Calculated properties

ordered AlSe₀.₂₅S₀.₇₅ (space group #8) by r2SCAN+D3(BJ) -> mean atomic volume 22.6 Å3/atom
Au₂GaSb (space group #166) by HSE06 -> theoretical Eg 0.00 eV
tantalum monoarsenide (space group #109) by r2SCAN+SOC -> mean atomic volume 17.3 Å3/atom
BaAs (space group P-62m), on the lattice of BaSb by WC (remark: doubtful: the gap is so narrow that the bands may be crossed or inverted) -> theoretical smallest direct gap 0.406 eV
ordered Ti₂Si₀.₅Sn₀.₅ (space group #12) by HSE06 -> theoretical Eg 0.00 eV
MoN₆W₅ (space group #189) by r2SCAN -> formation energy from the elements -0.21 eV atom⁻¹
CN₃Nb₂V₂ (space group #6) by PBEsol -> lowest ω_opt(Γ) (< 0 if imaginary) 109.4 cm⁻¹
ClF₅Ge₂ (space group #107) by PBEsol (remark: doubtful) -> c-axis length 9.081 angstrom
CdF₆He₂Hf (space group #225) by EV93 (remark: doubtful) -> orientationally averaged effective hole mass (harmonic average) 1.015 m_0
HfGeO4 (space group Cmmm) by WC -> orientationally averaged effective hole mass (harmonic average) 1.715 m_0
Ca2Y2AgAuSe2Te4 (space group Amm2) by DD-r2SCANH+SOC -> theoretical smallest direct gap 1.635 eV
K₄OPd₂S₅ (space group #8) by r2SCAN -> electron effective mass m* 3.22 m_0
CuP₂Zr (space group #129) by vdW-DF-cx -> formation energy from the elements -0.85 eV atom⁻¹
CuNb₄Sc (space group #123), cell parameters taken from ScZr₄Cu by PBEsol -> bulk resistivity × MFP, c direction 13.61 10⁻¹⁶ Ω m²
sodium digermanate (space group #12), cell parameters taken from Na₂Ti₂O₅ by PBE0 -> theoretical Eg 3.22 eV
Ir₃W (space group #221) by HISS (remark: without LO-TO splitting) -> maximum zone-center phonon frequency (no LO-TO splitting) 180 cm⁻¹
Ba2NiAgAs2 (space group P-6m2) by PBEsol (remark: doubtful) -> electrical resistivity at 300 K 35.2 μΩ cm
Y2ZnIn (space group Amm2) by PBEsol -> compression modulus 63 GPa
Co₂GaY₂ (space group #71) by HSE06 -> lowest ω_opt(Γ) (< 0 if imaginary) 114.0 cm⁻¹
Mo₂RhV (space group #123) by PBEsol -> lowest ω_opt(Γ) (< 0 if imaginary) 139.9 cm⁻¹
CrLiSe₂ (space group #160) by r2SCAN -> lowest ω_opt(Γ) (< 0 if imaginary) 126.8 cm⁻¹
CrF₆InSn (space group #143) by rVV10 -> compression modulus 23 GPa
CrTa₅ (space group #12), -1% axial strain in the [001] direction by PBEsol -> electronic DOS in a window of about ±0.2 eV centered on the Fermi energy 1.210 states/eV per atom, E(ε) − E(0) 1.000 meV atom⁻¹, σ_uniaxial (tensile > 0) -1.923 GPa
Ca2CdTeO6 (space group Fm-3m) by mBEEF -> mean atomic volume 13.6 Å3/atom